Calculated properties

DFT (r2SCAN) predicts that the (100) surface of V4MoFe (space group P4/mmm) (ending in half a plane of V2Fe over V2Mo) has a sphere-integrated magnetisation of the outermost vanadium atoms of 1.56 μB and a sphere-integrated magnetisation of the outermost iron atoms of 2.97 μB.
DFT (r2SCAN) predicts that the (110) surface of GdB6 (space group Pm-3m) (ending in half a plane of GdB2 over 2 B) has a sphere-integrated magnetisation of the outermost gadolinium atoms of 6.94 μB.
DFT (r2SCAN) predicts that the (1 0 0) facet of Heusler AlHfCo<sub>2</sub> (terminated by half a plane of Co, with HfAl beneath) has a sphere-integrated magnetisation of the outermost cobalt atoms of 1.39 μB.
DFT (r2SCAN) gives the (1 0 0) facet of ReUC<sub>2</sub> (space group #62) (URe-terminated, with C beneath) a sphere-integrated magnetisation of the outermost uranium atoms of 1.83 μB.